Simulation summary

A Cl atom occupying a S lattice site (Cl_S) (site 3 of 6) in Bi2 Ge3 S6 (space group Cm, No. 8) (1 in 18) was studied in DFT-r2SCAN (remark: doubtful: it includes the strain energy of another functional's geometry), where its substitutional energy equals -0.30 eV. A F atom occupying a P lattice site (F_P) in chalcopyrite CdSnP2 (1 in 16) was studied in DFT-PBEsol, where its substitutional energy equals -1.92 eV. A Be atom occupying an In lattice site (Be_In) in AgInSe2 (silver indium selenide) (space group R-3m, No. 166) (1 in 7) was studied in r²SCAN+D4, where its substitutional energy equals 1.02 eV. Sn substituting for In in Y4InS2 (space group P21/m) (1 in 4) was studied in DFT-HSE06, where its substitutional energy equals -0.53 eV. Within DFT-r2SCAN, B substituting for Zn in zinc-blende ZnS (1 in 27) (remark: doubtful) is found to have a substitutional energy of 3.92 eV. Within rVV10, a Se atom occupying a Te lattice site (Se_Te) in Mo2 S5 Te1 W1 (space group P3m1, No. 156) (1 in 7) is found to have a substitutional energy of -1.03 eV. Within DFT-HSE06, a Gd atom occupying a Sc lattice site (Gd_Sc) (8-fold site) in Sc5Si3 (scandium silicide) (space group P63/mcm, No. 193) (1 in 20) (remark: doubtful: it includes the strain energy of another functional's geometry) is found to have a substitutional energy of 0.82 eV. A Ru atom occupying a Fe lattice site (Ru_Fe) in intermetallic FeRh2Pt9 (space group P4/mmm, No. 123) (1 in 4) was studied in MACE-MPA-0 (machine-learned potential), where its substitutional energy equals 1.06 eV.